DFT results

crystal; space group; theory; L* value; a*; CIELAB b*; CIE 1976 a,b chroma
intermetallic MgTa2Ni9; P4/mmm, tetragonal; r²SCAN; 83; 1; 0.00; 1
intermetallic Ca4IrSn8; Pmm2, orthorhombic; r²SCAN; 83; 1; 8; 8
intermetallic ZnAl6; Cmcm, orthorhombic; r²SCAN; 96; 0.00; 0.00; 0.00
intermetallic Fe2VGa; Fm-3m, cubic; r²SCAN; 79; -1; -4; 4
intermetallic Pd3Ag4; Immm, orthorhombic; r²SCAN; 79; 2; 5; 5
lanthanum manganese palladium silicide LaMnPdSi2; I-4m2, tetragonal; r²SCAN; 75; -3; 1; 3
intermetallic VRhPtZn; P4mm, tetragonal; r²SCAN; 83; 0.00; 4; 4
SbTe2; P-3m1; r2SCAN+rVV10; 79; -5; -9; 10
Ir3Te2Se6; R-3; r²SCAN; 71; 2; -4; 5
YAgIn; Pnma; r²SCAN; 72; 4; 5; 6
intermetallic MgAu6; P4/mmm, tetragonal; r²SCAN; 86; 2; 15; 15
intermetallic Zr2PtGa8; P4/mmm, tetragonal; r²SCAN; 80; 0.00; 2; 2